First-principles data

Calculations on a film of Sn(100) on corundum-type Ga2O3(0001) with r2SCAN+rVV10 with HSE06 band edges yield an electron barrier of 1.12 eV.

Calculations on the GaSb0.0625As0.9375/Ga0.5625Al0.4375As heterojunction, coherently strained to (001)-oriented In0.6875Al0.3125P with HSE06 + spin-orbit coupling yield an electron barrier from the first layer into the second of 0.428 eV, a hole barrier from the first layer into the second of 0.312 eV, a computed first layer's gap of 0.938 eV and a computed second layer's gap of 1.678 eV.